Calculations on PbHgCa2 (Fm-3m, #225) with DFT (r2SCAN) yield a ΔHf of -0.71 eV atom⁻¹. Calculations on AlNaI4 (P21/c, #14) with r2SCAN+rVV10 yield a ΔHf of -1.01 eV atom⁻¹. Calculations on Eu2Li2Te3 (R-3m, #166) with DFT-PBE yield a ΔHf of -1.42 eV atom⁻¹. Calculations on CuBrCl5 (P-1) with r2SCAN+rVV10 yield a ΔHf of -0.33 eV atom⁻¹. Calculations on In5Ni9Ti3Sc2 (C2, #5) with DFT (r2SCAN) yield a ΔHf of -0.40 eV atom⁻¹. With r2SCAN+U, we obtain for TiVB2O6 (R-3, #148) a ΔHf of -2.80 eV atom⁻¹. Calculations on MoHg2P2S2 (P3m1) with r2SCAN+rVV10 yield a ΔHf of -0.39 eV atom⁻¹. Calculations on Tb5O10Se2Cl3 (C2/m, #12) with hybrid DFT (HSE06) yield a ΔHf of -2.70 eV atom⁻¹. With r2SCAN+U, we obtain for FeSrF6 (C2/m, #12) a ΔHf of -2.95 eV atom⁻¹. With r2SCAN+rVV10, we obtain for AgNH3Br (P21/m, #11) a ΔHf of -0.42 eV atom⁻¹. With r2SCAN+U, we obtain for V5K3O14 (P31m, #157) a ΔHf of -2.41 eV atom⁻¹. Calculations on rock-salt BaO (Fm-3m) with HSEsol yield a ΔHf of -2.64 eV atom⁻¹. As measured, it has a formation enthalpy of -548 kJ/mol (298.15 K). Calculations on FeSr2O3Cl (I4mm, #107) with r2SCAN+U yield a ΔHf of -2.59 eV atom⁻¹. With r2SCAN+U, we obtain for MnCrO4H2 (P1, #1) a ΔHf of -1.79 eV atom⁻¹. With DFT (r2SCAN), we obtain for SrCaEuO3 (C2/c) a ΔHf of -3.03 eV atom⁻¹. With DFT (r2SCAN), we obtain for Zn2RuTi3Zr3 (P-62m, #189) a ΔHf of -0.24 eV atom⁻¹. With DFT (r2SCAN), we obtain for FeHg4Se5 (Cm, #8) a ΔHf of -0.24 eV atom⁻¹. With DFT (r2SCAN), we obtain for RuRbOF4 (P4/mmm, #123) a ΔHf of -2.22 eV atom⁻¹. Calculations on NiScAs (P63mc, #186) with DFT (r2SCAN) yield a ΔHf of -1.06 eV atom⁻¹. Calculations on HfLu2CaO6 (R3, #146) with hybrid DFT (HSE06) yield a ΔHf of -3.52 eV atom⁻¹. With r2SCAN+D4, we obtain for ZrH3(BH4) (P-43m) a ΔHf of 0.09 eV atom⁻¹. With DFT (r2SCAN), we obtain for Ni12CaB6 (R-3m, #166) a ΔHf of -0.36 eV atom⁻¹. Calculations on WLiKCl6 (Pmmm, #47) with r2SCAN+rVV10 yield a ΔHf of -1.46 eV atom⁻¹. With r2SCAN+U, we obtain for BaBeCoO4 (P63) a ΔHf of -2.16 eV atom⁻¹.